Simulation summary

When H_i⁰ in F6Na2Th (P321, no. 150) (27-atom supercell) is calculated with DFT-HSE06, the calculated largest spacing between adjacent energy levels near the Fermi level is 8.336 eV, the calculated HOMO-LUMO energy gap ΔEHL is 0.588 eV, the net spin magnetic moment per cell is 1 Bohr magnetons and the maximum site-projected spin moment is 0.346 Bohr magnetons.

When a 2D sheet of S4Se2Sn2V (C2/m, no. 12) (thickness 1 layer) is calculated with HSE06+D3(BJ), the maximum site-projected spin moment is 1.092 Bohr magnetons.

When Al2GaGd3Ni3 (Amm2, no. 38) is calculated with DFT-r2SCAN (remark: doubtful: it includes the strain energy of another functional's geometry), the formation energy from the elements is -0.56 eV atom⁻¹.

We ran DFT-HSE06 on I substituting for Te in a sheet of Ga2S2Te (1 in 12) and found that its D(E) averaged from about 0.4 eV below to about 0.4 eV above EF is 0.196 states/eV per atom.

We ran r²SCAN+D3(BJ)-ATM on a (001) slab of CdFrI3 (C2/m, no. 12) (6.1 Å slab) and found that its ionization potential (IP) is 6.16 eV.

We ran DFT (LDA) on P2Sr (P2_1/c, no. 14) (remark: doubtful: it includes the strain energy of another functional's geometry) and found that its formation energy from the elements is -0.85 eV atom⁻¹.

We ran TM on HfSnTi (P6_3/mmc, no. 194) and found that its calculated Eg is 0.00 eV.

When Nb_Mo⁰ in Mo2NbSi6 (C222, no. 21) (36-atom supercell) is calculated with HSEsol, the D(E) averaged from about 0.4 eV below to about 0.4 eV above EF is 0.217 states/eV per atom.

We ran DFT-r2SCAN on Ag2S6TeV3 (P-62m, no. 189) and found that its formation energy from the elements is -0.85 eV atom⁻¹.

When BiSbSc8Te6 (Fmm2, no. 42) is calculated with DFT-r2SCAN, the mean separation ⟨d⟩ between bismuth and its 6 closest neighbors is 2.976 angstrom.

When InPdZr6 (I4/mmm, no. 139) is calculated with DFT-r2SCAN, the formation energy from the elements is -0.26 eV atom⁻¹.

When a (10-11) slab of Fe6Ge6Zr (P6/mmm, no. 191) (3.8 Å slab) is calculated with DFT-PBEsol (remark: not the ground state), the net magnetic moment μ is 0.77 μB per atom.

We ran DFT-r2SCAN on BaNiP4Pd (I-4m2, no. 119) and found that its mixing enthalpy with respect to I4/mmm BaPd2P4 and I4/mmm BaNi2P4 is 17.40 meV atom⁻¹.

We ran DFT-PBEsol on O_i⁰ in Ba3O9SnTi2 (P-3m1, no. 164) (30-atom supercell) and found that its calculated largest spacing between adjacent energy levels near the Fermi level is 2.377 eV and its calculated HOMO-LUMO energy gap ΔEHL is 2.377 eV.

When Mo3Nb2Ta (P4/mmm, no. 123) is calculated with DFT-r2SCAN, the a is 3.219 angstrom and the unit cell dimension c is 9.653 angstrom.

We ran optPBE-vdW on D03 AlCu3 and found that its D(E) averaged from about 0.4 eV below to about 0.4 eV above EF is 0.274 states/eV per atom.

We ran r²SCAN+rVV10 on NiO8Pt3 (P-3m1, no. 164) (remark: doubtful) and found that its me* is 1.89 m_e.

We ran CAM-B3LYP on KRbCdSiS4 (I222) and found that its calculated Eg is 6.91 eV.

When V_Np⁰ in NpOS (P4/nmm, no. 129) (24-atom supercell) is calculated with PBEsol+SOC (remark: doubtful), the D(E) averaged from about 0.4 eV below to about 0.4 eV above EF is 1.327 states/eV per atom.

We ran DFT-r2SCAN on Sb substituting for Ir in Nb3Ir (Pm-3n) (12.5% Sb) and found that its D(E) averaged from about 0.4 eV below to about 0.4 eV above EF is 0.735 states/eV per atom.

When a (11-20) slab of Ga4InP5 (R3m, no. 160) (5.9 Å slab) is calculated with DFT-PBEsol, the surface energy γ is 0.85 J/m^2.

When As3BGaIn3P2 (C2, no. 5) is calculated with DFT-r2SCAN, the formation energy from the elements is -0.21 eV atom⁻¹.

We ran PET-OMAD-S (machine-learned potential) on BaBiLi (P4/nmm, no. 129) and found that its formation energy from the elements is -0.88 eV atom⁻¹.

We ran DFT-PBEsol on a (110) slab of AgAuMgY (approximately 7 Å thick, with Hg on the outermost Ag sites) and found that its D(E) averaged from about 0.2 eV below to about 0.2 eV above EF is 0.771 states/eV per atom.

When a (110) slab of AuNiPd2 (P4/mmm, no. 123) (7.9 Å slab) is calculated with r²SCAN+rVV10, the WF is 5.09 eV.

We ran DFT (LDA) on Ge_N (site 3 of 5) in In3N8Sc3Y2 (C2/m, no. 12) (1 in every 16 substituted) (remark: doubtful: it includes the strain energy of another functional's geometry) and found that its energy of substitution is 6.01 eV.

We ran DFT-PBEsol on a (100) slab of O4RhSb (I4_1md, no. 109) (9.8 Å slab) and found that its WF is 5.97 eV.

When Ga_Ge in A15 Cr3Ge (1 in every 8 substituted) is calculated with vdW-DF-cx, the D(E) averaged from about 0.4 eV below to about 0.4 eV above EF is 0.754 states/eV per atom.

When a neutral Ga vacancy in InGaAl4As6 (P3m1) (48-atom cell) is calculated with DFT-r2SCAN (remark: doubtful: the moment doesn't fit the electron count, so bands are partly filled on this k-mesh), the net spin magnetic moment per cell is 1.21 Bohr magnetons and the maximum site-projected spin moment is 0.353 Bohr magnetons.

We ran DFT-HSE06 on a (001) slab of Rb2Te5 (C2/m, no. 12) (15.3 Å slab) and found that its calculated Eg is 0.92 eV.

When HgZn3STe3 (P3m1) is calculated with SevenNet-0 (machine-learned potential), the lowest Γ-point phonon frequency excluding acoustic modes (imaginary reported as negative) is 21.65 cm⁻¹.

We ran DFT-PBEsol on a (100) slab of Cr8N (P4_2/mnm, no. 136) (16.5 Å slab) and found that its surface energy γ is 3.32 J/m^2.